First-principles data

| Crystal | Symmetry | System | experimental value | Method | Calculated band-gap energy [eV] |
|---|---|---|---|---|---|
| Sr2AgMg | P4/mmm | - | - | LDA | 0.00 |
| zinc-blende Si₀.₅Ge₀.₅ | - | +1.5% uniaxial strain along [110] | Si0.5Ge0.5 (alloy, amorphous): optical gap = 1.43 eV (film, hydrogenated a-Si,Ge:H, about 50 at.% Ge, magnetron sputtered, Tauc plot) | HLE17 | 1.10 |
| Ba₂CdH₆ | Fm3̄m | - | - | LDA | 1.23 |
| manganese hexafluorozirconate | Fm3̄m | on the lattice of MnTiF6 | - | AM05 | 1.70 |